amorphous form of InGaZnO4, In atom (neighbours O at 2.07, 2.16, 2.18, 2.19, 2.33 and 2.36 Å; nearest metal Ga at 3.15 Å; 3.94 Å from the defect) at an O vacancy with one H 2.5 Å away (charge 0; as H on metal; the missing O was bonded to 2 In and 2 Zn; the metals nearest to the vacant site are In at 2.3 Å, Zn at 2.4 Å, Zn at 2.4 Å, In at 2.8 Å and Zn at 2.9 Å) by DFT (r2SCAN) (remark: not checked against measurements; a learned potential made the glass; it may ionize in a larger cell; this method's Ga and In couplings were 30 to 70% too small in two measured radicals; the isotropic part lacks core polarization; this form is never the stable one in HSE06) => isotropic ¹¹⁵In hyperfine coupling 220 MHz, principal ¹¹⁵In hyperfine value (smallest in size) 218 MHz, principal ¹¹⁵In hyperfine value (middle in size) 219 MHz, principal ¹¹⁵In hyperfine value (largest in size) 222 MHz
non-crystalline In–Ga–Zn oxide with [In]:[Ga]:[Zn] = 3:2:1, metal with the most spin at an O vacancy holding one H (charge 0; with one electron trapped on metals) by LAK on r2SCAN geometries (remark: not checked against measurements; a learned potential made the glass; the isotropic part lacks core polarization; such forms are almost never the stable ones; most sites may ionize in a larger cell; some sites have a separate and much higher structure than the next lower charge's) => isotropic ¹¹⁵In hyperfine coupling (mean over 8 sites where that is In) 3045 MHz, isotropic ¹¹⁵In hyperfine coupling (lowest of 8 sites where that is In) 1499 MHz, isotropic ¹¹⁵In hyperfine coupling (highest of 8 sites where that is In) 5305 MHz, scatter (1σ) of the isotropic ¹¹⁵In hyperfine coupling (over 8 sites where that is In) 1351 MHz
non-crystalline In–Ga–Zn oxide with [In]:[Ga]:[Zn] = 2:1:1, In atom (neighbours O at 2.12, 2.15, 2.16, 2.17, 2.32 and 2.43 Å; nearest metal Ga at 3.02 Å; 4.3 Å from the defect) at an O vacancy holding one H (charge 0; as H on metal; the missing O was bonded to 3 In and 1 Zn; nearest metals In at 2.0 Å, In at 2.1 Å, In at 2.4 Å, Zn at 2.5 Å and Zn at 3.5 Å) by LAK on r2SCAN geometries (remark: not checked against measurements; a learned potential made the glass; it may ionize in a larger cell; the isotropic part lacks core polarization; this form is never the stable one in HSE06) => isotropic ¹¹⁵In hyperfine coupling 102 MHz, principal ¹¹⁵In hyperfine value (smallest in size) 99.0 MHz, principal ¹¹⁵In hyperfine value (middle in size) 102 MHz, principal ¹¹⁵In hyperfine value (largest in size) 104 MHz